Computed values

A Co-on-Ga substitution in zinc-blende GaAs (charge -1, spin 3/2, about Td symmetry, nucleus: Ga with 4 As at 2.45 to 2.46 Å, 6.94 Å from the atom with the most spin, mean of 12 alike) was studied in HSE06 hybrid DFT (remark: the isotropic part lacks core polarization), where its isotropic ⁶⁹Ga hyperfine coupling a equals -0.56 MHz and its axial ⁶⁹Ga hyperfine coupling b (A∥ = a + 2b) equals 0.05 MHz.
One HF molecule in amorphous organosilicate dielectric (SiCOH) with a CH2 bridge fraction of 0.25 (model composition Si32C16O48H32) (at one cell's bottleneck, in a ring of 8 Si, 2 C and 6 O atoms, centred 2.17 Å from the nearest atom of the undisturbed glass, closest contact H to O 1.57 Å) was studied in r²SCAN+rVV10 (remark: the glass is a bond-switching model), where its length of the hop over the barrier equals 4.1 Å, its largest net move of an atom of the glass in the hop over the barrier equals 0.1 Å, its barrier of that single hop from its shallower side (at coarser settings) equals 0.47 eV and its barrier of that single hop from its deeper side (at coarser settings) equals 0.47 eV.
The reaction SnH3* + H* → SnH2* + H2(g) (elimination from an adsorbed fragment; the group's H leaves with the other site's H) at two bonded surface atoms (Si-SnH3 and Si-H) on otherwise H-terminated Si(110) (simulation cell of area 1.25 nm²) was studied in r²SCAN+rVV10 (remark: so low a frequency is only rough), where its lower bound on the transition state's imaginary frequency equals 105 cm-1.
charge-compensated Gd/Ti co-doped polar orthorhombic Hf0.5Zr0.5O2 (Pca2_1) with Gd on 6.25% and Ti on 3.12% of cation sites and vacancies on 1.56% of O sites (no applied stress, random alloy modelled by one Zr15Hf14Gd2TiO63 SQS, single-domain, axis convention: 1 the longest axis, 3 parallel to P on the fluorite-referenced branch) was studied in DFT-LDA (remark: not checked against measurements; uncertain, as one strain is very soft), where its piezoelectric constant d31 equals -0.1 pm/V, its piezoelectric constant d32 equals -2.3 pm/V, its piezoelectric constant d15 equals -0.6 pm/V and its piezoelectric constant d24 equals 10.4 pm/V.